DFT results

PBEsol on r²SCAN+rVV10 geometries gives a slab model of the tetragonal HfO2 (001) surface (P42/nmc, free-standing, 6 cation layers) (1 O replaced with 1 NH per face per 25 Å² surface unit cell, indices based on a 3.6 × 3.6 × 5.2 Å unit cell) (remark: not checked against measurements; it may have no barrier to the lower form; only metastable) a surface energy per unit area (mean of both faces, relative to the crystal and free NH3 and H2O at 0 K) of 2.03 J/m^2, a formation energy relative to bulk monoclinic P21/c and gas-phase NH3 and H2O at 0 K of 672.0 meV per cation and an energy per O-to-NH exchange on the clean film by reaction with NH3 and loss of H2O (products minus reactants) of 0.932 eV.
PBEsol on r²SCAN+rVV10 geometries gives a free-standing (110) slab of polar orthorhombic (Pca21) Hf0.5Zr0.5O2 with 8 cation layers (P ∥ c, alternating Hf/Zr planes, 1 H2O(ads)/37 Å² on each face) (remark: the same calculation in r2SCAN+rVV10 missed its lab check) a surface energy per unit area (mean of both faces, relative to the crystal and free H2O at 0 K) of 0.73 J/m^2 and an energy of adsorption on the initially bare film, per H2O (negative when energetically favoured) of -1.977 eV.
HSE06 on r²SCAN+rVV10 geometries predicts that a free-standing ZrO2 slab (parent phase: antipolar orthorhombic Pbca, orientation: (100), cation layers: 6) (indexed with a = 10.1 Å, b = 5.3 Å, c = 5.1 Å, clean slab biaxially strained by -1.5%) (remark: not checked against measurements) has a surface energy per unit area (mean of both faces, relative to the equally strained crystal) of 1.83 J/m^2, a total energy referenced to the zero-strain bulk monoclinic phase (space group P21/c) of 566.1 meV per cation, an energy of the equally strained parent crystal relative to the unstrained bulk monoclinic (P21/c) phase of 71.0 meV per cation and a vacuum-level difference ΔE_vac between the two sides (absolute value) of 0.00 eV.